Simulation summary

substrate-free HfO2 film 8 cation layers thick, cut parallel to the (001) plane of the tetragonal P42/nmc crystal, bare slab, lateral cell dimensions optimized, areas based on the original cut, indices in the 3.6 × 3.6 × 5.2 Å basis | r2SCAN on r2SCAN+rVV10 geometries (remark: not checked against measurements; the film left that phase as it relaxed, and what it became depends on the search) | excess energy per surface area (mean of both faces, relative to the crystal) 0.915 J/m² | energy relative to the bulk monoclinic (P21/c) phase 329.0 meV per cation | magnitude of the difference between its faces' vacuum levels 0.00 eV
slab model of the orthorhombic Pca21 Hf0.5Zr0.5O2 (001) surface (free-standing, 6 cation layers), clean slab, polar axis along c, alternating Hf/Zr layers, in-plane lattice constants optimized, areas and face polarity labels taken from the as-cut slab | r2SCAN+rVV10 (remark: not checked against measurements; the film left that phase as it relaxed, and what it became depends on the search) | excess energy per surface area (mean of both faces, relative to the crystal) 1.301 J/m² | energy relative to the bulk monoclinic (P21/c) phase 397.3 meV per cation | vacuum level at the polarization's positive face minus that at its negative face 0.01 eV
a free-standing (101) film of 8 cation layers cut from polar orthorhombic (Pca21) ZrO2, polar axis c, with 2 × (O replaced by 2 F) on each face per 37 Å² cell | PBEsol on r2SCAN+rVV10 geometries (remark: not checked against measurements; includes the effect of the field from its faces' net charge; it may have no barrier to the lower form; only metastable) | excess energy per surface area (mean of both faces, relative to the crystal and free HF and H2O at 0 K) -0.205 J/m² | energy relative to the bulk monoclinic (P21/c) phase and free HF and H2O at 0 K -7.1 meV per cation | energy change from the bare film (per O replaced by 2 F, taking up HF and giving off H2O, negative if favorable) -2.302 eV
free-standing wz-AlN(0001) (bulk space group P6_3mc, thickness of 3 cation layers), bare, faces named by its polarization as cut | LDA on r2SCAN+rVV10 geometries (remark: not checked against measurements; the film left that phase as it relaxed, and what it became depends on the search) | excess energy per surface area (mean of both faces, relative to the crystal) 1.862 J/m² | energy relative to the bulk wurtzite (P63mc) phase 645.5 meV per cation | vacuum level at the polarization's positive face minus that at its negative face 0.00 eV